Calculated properties

| compound | space group | theory | remark | average electron effective mass [m0] |
|---|---|---|---|---|
| CdHg3Zn2S6 | P3m1 | GGA-PBE | doubtful: the gap is so narrow that the bands may be inverted | 0.04 |